Computed values

With harmonic transition-state theory on RPBE//rev-vdW-DF2, we obtain for the reaction Si(CH3)2(N(C(CH3)(NCH3))(CH3))* → Si(CH3)(N(C(CH3)(NCH3))(CH3))* + CH3* on Cu(111) a log10 of the forward rate constant in s⁻¹ at 200 °C of -1.4, a log10 of the forward rate constant in s⁻¹ at 300 °C of 1.1, a log10 of the forward rate constant in s⁻¹ at 400 °C of 2.9 and a log₁₀(k_−1/s⁻¹), reverse step, per site with θ = 1 for each reacting adsorbate, T = 300 °C of 8.1.
Calculations on the reaction dmpd* → CH3C(CH2)CHC(CH2)CH2* + H* on Ru(10-15) (dmpd: 2,4-dimethylpentadienyl) with harmonic transition-state theory on rev-vdW-DF2 (remark: this method missed its lab check on barriers) yield a log10 of the forward rate constant in s⁻¹ at 200 °C of 6.0, a log10 of the forward rate constant in s⁻¹ at 300 °C of 7.2, a log10 of the forward rate constant in s⁻¹ at 400 °C of 8.1 and a log₁₀(k_−1/s⁻¹), reverse step, per site with θ = 1 for each reacting adsorbate, T = 300 °C of 5.3.